| Crystal | Method | Energy change in the hop [eV] | Migration barrier [eV] |
|---|---|---|---|
| O migration along Si⁰–Si²⁺–O at the Si(001)/SiO2 interface (model A, entry 12, Si–Si distance 2.33 Å, Si–O–Si angle 138°) | HSE06 (CP2K, on a learned potential's structure) | 4.81 | 5.11 |
| Li migration in the +1 charge state along O-Si⁴⁺-O at the Si(001)/SiO2 interface under -1.5% strain (model B, around site 21, Si-O-Si angles 150° and 141°) | r2SCAN (CP2K, relaxed) | -0.592 | 0.0118 |